Simulation summary

Bi2AsTe (R-3m), (10-14) surface, ending in Bi over AsTe / r2SCAN+rVV10 / isotropic surface stress f (tensile positive) 0.3 N/m
CdMgSe (Cd fraction 0.886) (F-43m), random-alloy phase / r2SCAN+rVV10 / volume per atom 28 Å³/atom
CaCrSi4O10 (P4/ncc), (001) surface, ending in half a plane of Ca over CrO4, from the bulk band edges / r2SCAN+U / E_vac − E_VBM 4.0 eV
Sc2GeO5 (C2/c) / r²SCAN / calculated direct gap E_g^dir 4.97 eV
Ba2TiS4 (Pnma), v_S, site 8d at 0.17 0.51 0.65 / r2SCAN+rVV10 with HSE06 band edges (remark: further charges may be stable; From another starting structure this defect rearranged the whole cell, so a lower form exists, its energies are upper limits, and its levels may be wrong) / no-phonon line energy for electron trapping by the defect in charge state +2 2.22 eV / Franck-Condon shift d_FC for capture of an electron by a center of charge +2 0.53 eV / mean phonon energy ħω for electron capture at q = +2 31 meV / lower bound on the Huang–Rhys factor S for electron capture in charge state +2 17.1 / classical nonradiative multiphonon (NMP) barrier for electron capture in charge state +2 1.37 eV / free-to-bound emission peak (radiative electron capture, initial q = +2) 1.70 eV
CaSn0.625Zr0.375O3 (Pnma), random-alloy phase / r²SCAN / volume per atom 13 Å³/atom
tetragonal perovskite BaTiO3, Fe_Ti / HSE (remark: By its imaginary polar vibration the perfect crystal would distort at 0 K, and these numbers are for the undistorted form) / trap level E_t − E_v (+2/+1) 0.41 eV / trap depth E_c − E_t (+2/+1) 2.94 eV / trap level E_t − E_v (+1/−1) 0.47 eV / trap depth E_c − E_t (+1/−1) 2.88 eV / trap level E_t − E_v (−1/−2) 2.45 eV / trap depth E_c − E_t (−1/−2) 0.90 eV
Ba6Bi3O (Cmc2_1), (221) face, Ba termination above Ba and Ba / r2SCAN+rVV10 / workfunction 2.3 eV